Calculated properties

Li2CuP [No. 63]; PBEsol; density: 3.160 g/cc; average nearest-neighbor distance ⟨dNN⟩: 2.393 Å; a: 7.432 Å; length of lattice vector b: 6.361 Å; length of lattice vector c: 4.820 Å; mean bond length between the Li site and its 13 nearest neighbours: 2.830 Å
Cd4SSeTe2, sheet; HSE06 (remark: doubtful: this k-mesh is coarse for a metal); vacuum work function: 5.07 eV